First-principles data

## monoclinic iron niobium sulfide FeNb4S8 [C2/m]
r2SCAN+rVV10 results
Fe 3d orbital occupancy per atom: 6.5
centre of gravity of the occupied Fe 3d states with respect to the Fermi energy: -3.05 eV
Nb 4d orbital occupancy per atom: 4.1
S 3p orbital occupancy per atom: 4.4
centre of gravity of the occupied S 3p states with respect to the Fermi energy: -3.65 eV

## tetragonal TiMn4Al3 intermetallic [P4/mmm]
r2SCAN results
Ti 3d orbital occupancy per atom: 3.0
centre of gravity of the occupied Ti 3d states with respect to the Fermi energy: -1.66 eV
Mn 3d orbital occupancy per atom: 5.8
centre of gravity of the occupied Mn 3d states with respect to the Fermi energy: -2.65 eV
Al 3p orbital occupancy per atom: 2.5
centre of gravity of the occupied Al 3p states with respect to the Fermi energy: -3.77 eV

## Pt7Cu [Fm-3m]
r2SCAN results
Pt 5d orbital occupancy per atom: 8.9
centre of gravity of the occupied Pt 5d states with respect to the Fermi energy: -3.48 eV
Cu 3d orbital occupancy per atom: 9.8
centre of gravity of the occupied Cu 3d states with respect to the Fermi energy: -1.90 eV

## orthorhombic Ba4ZnGa3 intermetallic [Pmm2]
r2SCAN results
Ga 4p orbital occupancy per atom: 3.1
centre of gravity of the occupied Ga 4p states with respect to the Fermi energy: -1.62 eV

## monoclinic lanthanum rhenium oxide La5Re2O12 [C2/m]
r2SCAN results
La 5d orbital occupancy per atom: 1.1
band center ε_5d − E_VBM of occupied La states: -4.05 eV
La 4f orbital occupancy per atom: 0.2
band center ε_4f − E_VBM of occupied La states: -3.11 eV
Re 5d orbital occupancy per atom: 4.5
band center ε_5d − E_VBM of occupied Re states: -4.67 eV

## tetragonal Ti2AgZn3 intermetallic [P4/mmm]
r2SCAN results
Ti 3d orbital occupancy per atom: 3.2
centre of gravity of the occupied Ti 3d states with respect to the Fermi energy: -1.45 eV
Ag 4d orbital occupancy per atom: 9.9
centre of gravity of the occupied Ag 4d states with respect to the Fermi energy: -5.21 eV
Zn 3d orbital occupancy per atom: 9.9
centre of gravity of the occupied Zn 3d states with respect to the Fermi energy: -7.35 eV

## Pd8AgGa2 [C2/m]
r2SCAN results
Pd 4d orbital occupancy per atom: 9.3
centre of gravity of the occupied Pd 4d states with respect to the Fermi energy: -2.63 eV
Ag 4d orbital occupancy per atom: 9.8
centre of gravity of the occupied Ag 4d states with respect to the Fermi energy: -4.19 eV
Ga 4s orbital occupancy per atom: 1.1
centre of gravity of the occupied Ga 4s states with respect to the Fermi energy: -7.14 eV

## monoclinic cesium rubidium gadolinium fluoride CsRb2GdF6 [C2/m]
r2SCAN results
Gd 4f orbital occupancy per atom: 7.1
band center ε_4f − E_VBM of occupied Gd states: -0.66 eV
F 2p orbital occupancy per atom: 5.7
band center ε_2p − E_VBM of occupied F states: -1.42 eV

## orthorhombic cesium cadmium bromide Cs3CdBr6 [Cmc2_1]
r2SCAN+rVV10 results
Cs 5p orbital occupancy per atom: 6.0
centre of gravity of the occupied Cs 5p states with respect to the Fermi energy: -7.91 eV
Cd 4d orbital occupancy per atom: 10
centre of gravity of the occupied Cd 4d states with respect to the Fermi energy: -8.07 eV
Br 4p orbital occupancy per atom: 5.6
centre of gravity of the occupied Br 4p states with respect to the Fermi energy: -2.17 eV

## orthorhombic BaEuAu2 intermetallic [Pmn2_1]
r2SCAN results
Au 5d orbital occupancy per atom: 9.7
centre of gravity of the occupied Au 5d states with respect to the Fermi energy: -4.71 eV

## monoclinic Sr2Ag3Zn2 intermetallic [C2/m]
r2SCAN results
Ag 4d orbital occupancy per atom: 9.9
centre of gravity of the occupied Ag 4d states with respect to the Fermi energy: -4.99 eV
Zn 3d orbital occupancy per atom: 10
centre of gravity of the occupied Zn 3d states with respect to the Fermi energy: -7.56 eV

## C20H19Br [Pc]
r2SCAN+rVV10 results
C 2p orbital occupancy per atom: 3.1
H 1s orbital occupancy per atom: 0.7
band center ε_1s − E_VBM of occupied H states: -5.63 eV
Br 4p orbital occupancy per atom: 5.1
band center ε_4p − E_VBM of occupied Br states: -2.66 eV

## monoclinic sodium europium oxide NaEuO2 [C2/c]
r2SCAN results
Eu 5d orbital occupancy per atom: 1.3
centre of gravity of the occupied Eu 5d states with respect to the Fermi energy: -2.94 eV
Eu 4f orbital occupancy per atom: 6.2
centre of gravity of the occupied Eu 4f states with respect to the Fermi energy: -1.22 eV
O 2p orbital occupancy per atom: 4.9
centre of gravity of the occupied O 2p states with respect to the Fermi energy: -2.44 eV

## tetragonal Sc3Au4Zn intermetallic [P4/mmm]
r2SCAN results
Sc 3d orbital occupancy per atom: 1.9
centre of gravity of the occupied Sc 3d states with respect to the Fermi energy: -2.58 eV
Au 5d orbital occupancy per atom: 9.6
centre of gravity of the occupied Au 5d states with respect to the Fermi energy: -5.20 eV
Zn 3d orbital occupancy per atom: 10
centre of gravity of the occupied Zn 3d states with respect to the Fermi energy: -7.81 eV

## rhombohedral rubidium cerium zirconium selenide Rb3Ce3ZrSe8 [R-3m]
r2SCAN+rVV10 results
Se 4p orbital occupancy per atom: 4.8
band center ε_4p − E_VBM of occupied Se states: -2.79 eV

## trigonal Ba2AgSn6 intermetallic [P-3m1]
r2SCAN results
Ba 5p orbital occupancy per atom: 6.0
centre of gravity of the occupied Ba 5p states with respect to the Fermi energy: -14.23 eV
Ag 4d orbital occupancy per atom: 9.8
centre of gravity of the occupied Ag 4d states with respect to the Fermi energy: -5.09 eV
Sn 5s orbital occupancy per atom: 1.6
centre of gravity of the occupied Sn 5s states with respect to the Fermi energy: -7.12 eV

## rhombohedral KSn2(PO4)3 [R-3c]
r2SCAN results
P 3p orbital occupancy per atom: 1.1
band center ε_3p − E_VBM of occupied P states: -5.11 eV
O 2p orbital occupancy per atom: 5.1
band center ε_2p − E_VBM of occupied O states: -2.77 eV

## Ba2Pd6PtP [C2/m]
r2SCAN results
Ba 5p orbital occupancy per atom: 6.0
centre of gravity of the occupied Ba 5p states with respect to the Fermi energy: -13.19 eV
Pd 4d orbital occupancy per atom: 9.4
centre of gravity of the occupied Pd 4d states with respect to the Fermi energy: -2.64 eV
Pt 5d orbital occupancy per atom: 9.2
centre of gravity of the occupied Pt 5d states with respect to the Fermi energy: -2.31 eV

## Ba2Ag3SnSb4 [P-4m2]
r2SCAN+rVV10 results
Ba 5p orbital occupancy per atom: 6.0
centre of gravity of the occupied Ba 5p states with respect to the Fermi energy: -14.26 eV
Ag 4d orbital occupancy per atom: 9.8
centre of gravity of the occupied Ag 4d states with respect to the Fermi energy: -5.09 eV
Sn 5s orbital occupancy per atom: 1.6
centre of gravity of the occupied Sn 5s states with respect to the Fermi energy: -7.35 eV

## monoclinic yttrium nickel silicide Y3Ni2Si4 [C2/m]
r2SCAN results
Y 4d orbital occupancy per atom: 2.2
centre of gravity of the occupied Y 4d states with respect to the Fermi energy: -2.64 eV
Ni 3d orbital occupancy per atom: 8.9
centre of gravity of the occupied Ni 3d states with respect to the Fermi energy: -2.20 eV
Si 3p orbital occupancy per atom: 3.0
centre of gravity of the occupied Si 3p states with respect to the Fermi energy: -3.11 eV

## tetragonal NiGaAl4 intermetallic [I4_1/amd]
r2SCAN results
Ni 3d orbital occupancy per atom: 8.9
centre of gravity of the occupied Ni 3d states with respect to the Fermi energy: -2.70 eV
Ga 4s orbital occupancy per atom: 1.0
centre of gravity of the occupied Ga 4s states with respect to the Fermi energy: -7.34 eV
Ga 4p orbital occupancy per atom: 2.6
centre of gravity of the occupied Ga 4p states with respect to the Fermi energy: -3.71 eV

## trigonal Ac3PaP2N8 [P-3m1]
r2SCAN results
Pa 5f orbital occupancy per atom: 1.6
band center ε_5f − E_VBM of occupied Pa states: -2.60 eV
P 3p orbital occupancy per atom: 1.1
band center ε_3p − E_VBM of occupied P states: -4.94 eV
N 2p orbital occupancy per atom: 4.0
band center ε_2p − E_VBM of occupied N states: -2.67 eV

## orthorhombic CaSnBi intermetallic [Cmcm]
r2SCAN+rVV10 results
Sn 5s orbital occupancy per atom: 1.7
centre of gravity of the occupied Sn 5s states with respect to the Fermi energy: -6.84 eV
Sn 5p orbital occupancy per atom: 2.8
centre of gravity of the occupied Sn 5p states with respect to the Fermi energy: -2.37 eV
Bi 6s orbital occupancy per atom: 1.9
centre of gravity of the occupied Bi 6s states with respect to the Fermi energy: -10.91 eV

## monoclinic AsTeSe3 [P2_1/m]
r2SCAN+rVV10 results
As 4s orbital occupancy per atom: 1.9
centre of gravity of the occupied As 4s states with respect to the Fermi energy: -10.67 eV
As 4p orbital occupancy per atom: 2.8
Te 5s orbital occupancy per atom: 2.0
centre of gravity of the occupied Te 5s states with respect to the Fermi energy: -11.50 eV
Te 5p orbital occupancy per atom: 3.5